Rh2ZnGe in P4/mmm, #123, (110) face, 8.5 Å thick film; DFT-LDA; work function: 5.09 eV
W2RuCuAl4 in Pmm2, #25, neutral copper-on-aluminum antisite defect (Cu_Al) (next to 8 Al and 4 W), 32-atom host supercell; r2SCAN meta-GGA; density of states within about 0.4 eV of the Fermi level: 0.557 states/eV per atom